First-principles data

Li2HgGeS2Se2 (Fmm2) by GW (G0W0 from HSE06) => calculated direct gap E_g,dir 2.807 eV
CdAg4As2 (R-3m) by DFT (LDA) => heat of formation 0.1 eV/atom
RuGa2Al6 (P-62m) by MACE-MPA-0 (machine-learned potential) => G_VRH 26.98 GPa, polycrystalline Young's modulus (Hill) 73.77 GPa, C11 144.6 GPa, C12 88.25 GPa, C13 73.30 GPa, C33 100.0 GPa
Sc2PtPdGa2 (P-6m2) by DFT (r2SCAN) => mass density 8.601 g cm⁻³, mean nearest-neighbour distance 2.674 angstrom, lattice parameter along the a axis 4.386 angstrom, c-axis lattice parameter 6.151 angstrom, average nearest-neighbor distance at the 14-coordinate Sc site 2.979 angstrom
SrMoPO2 (P4/mmm), at 16 GPa by DFT-PBEsol => density of states N(E) averaged over approximately E_F ± 0.2 eV 0.286 states/eV per atom
Cr3Rh7 (C2/m) by DFT (r2SCAN) (remark: not the ground state) => density of states N(E) averaged over approximately E_F ± 0.2 eV 0.952 states/eV per atom, spin polarisation near the Fermi level 30.75 %, highest spin moment of any atom 2.955 μB
MgY3Sn2 (P4/mmm) by hybrid DFT (HSE06) => heat of formation -0.5 eV/atom
CdO (Fm-3m) by DFT-PBEsol => density of states N(E) averaged over approximately E_F ± 0.2 eV 0.236 states/eV per atom, average Fermi velocity 2.312 10⁵ m/s
TaNb2Si6 (I212121), I212121 chemical order, 33% hetero-pairs by PET-MAD-S 1.6 (machine-learned potential) => ΔE vs. C222 order 0.014 meV per atom
BaCdBiBr (P4/nmm) by DFT-PBEsol => K_0 30 GPa
lead-tin yellow type I (I4/mmm), at 3 GPa by DFT (r2SCAN) (remark: doubtful: two programs disagree under PBEsol) => lowest photon energy hν with α ≥ 10 μm⁻¹ 3.248 eV
VMoO2 (R-3m) by DFT (r2SCAN) => density of states N(E) averaged over approximately E_F ± 0.2 eV 0.679 states/eV per atom, average Fermi velocity 3.491 10⁵ m/s
Ir2NiAg3 (C2/m) by r²SCAN+rVV10 => heat of formation 0.4 eV/atom
iron platinum (Pm-3m) by PBEsol+DMFT (remark: not the ground state) => largest local d moment surviving at long times in the paramagnet 2.829 μB, largest instantaneous d-electron local moment 2.969 μB
Cd5HgS3Te3 (Cm) by PET-MAD-S 1.6 (machine-learned potential) => average volume per atom 30 Å³/atom
AuPd3 (Cmmm) by DFT (r2SCAN) => aggregate shear-wave velocity V_S 1.652 km s⁻¹, elastic Debye temperature θ_D 223.0 K